{"formula": "w-AlN", "case": "Al-on-N antisite defect (Al_N), charge +3, spin 1/2, about C1 symmetry, nucleus: Al with 2 N at 2.00 to 2.08 Å and 4 Al at 2.31 to 2.61 Å, part of the defect and with the most spin", "xc": "DD-PBE0 on HSE06 geometries", "remark": "this charge is never the stable one; the isotropic part lacks core polarization", "isotropic ²⁷Al hyperfine coupling a [MHz]": 135, "axial ²⁷Al hyperfine coupling b (A∥ = a + 2b) [MHz]": 54.4}
{"formula": "α-Al₂O₃", "sg": "R3̄c", "case": "Al monovacancy (V_Al), charge 0, spin 3/2, about C3 symmetry, nucleus: Al with 6 O at 1.85 to 1.97 Å, 4.0 Å from the atom with the most spin, mean of 3 alike", "xc": "PBEsol on HSE06 geometries", "remark": "the ground state is unsure; the isotropic part lacks core polarization", "isotropic ²⁷Al hyperfine coupling a [MHz]": 1.57, "axial ²⁷Al hyperfine coupling b (A∥ = a + 2b) [MHz]": 0.70}